{"formula": "tetragonal Pd₁₄FeTa", "sg": "P4/mmm, #123", "case": "In atom occupying a Pd lattice site (In_Pd) (site 4 of 5), sublattice concentration 1/28", "xc": "HSE06", "ΔE_sub [eV]": -0.85}
{"formula": "orthorhombic Pd₄SrSi", "sg": "Pmma, #51", "case": "Ba atom occupying a Sr lattice site (Ba_Sr), sublattice concentration 1/4", "xc": "r²SCAN+SOC", "ΔE_sub [eV]": 0.36}
{"formula": "1T-platinum(IV) selenide", "case": "Cd atom occupying a Pt lattice site (Cd_Pt), sublattice concentration 1/9", "xc": "LDA", "remark": "doubtful: it includes the strain energy of another functional's geometry", "ΔE_sub [eV]": 0.14}
{"formula": "tetragonal AlHg₂AgS₄", "sg": "I4̄2m, #121", "case": "Cd atom occupying an Ag lattice site (Cd_Ag), sublattice concentration 1/5", "xc": "r²SCAN", "ΔE_sub [eV]": -0.20}